Calculations on Ca₃Ni₂In₃ (#12) with r²SCAN yield an avg. Bader vol. (Ca) of 15.3 Å3, an avg. Bader vol. (Ni) of 20.2 Å3 and an avg. Bader vol. (In) of 34.5 Å3.
With r²SCAN, we obtain for La2CuSbS5 (Ima2) an avg. Bader vol. (La) of 20.5 Å3, an avg. Bader vol. (Cu) of 12.8 Å3, an avg. Bader vol. (Sb) of 20.1 Å3 and an avg. Bader vol. (S) of 24.2 Å3.
Calculations on EuPdCd (#62) with r²SCAN yield an avg. Bader vol. (Eu) of 20.9 Å3, an avg. Bader vol. (Pd) of 26.1 Å3 and an avg. Bader vol. (Cd) of 23.1 Å3.
With r²SCAN, we obtain for WCrP₂ (#26) an avg. Bader vol. (W) of 13.8 Å3, an avg. Bader vol. (Cr) of 9.6 Å3 and an avg. Bader vol. (P) of 15.8 Å3.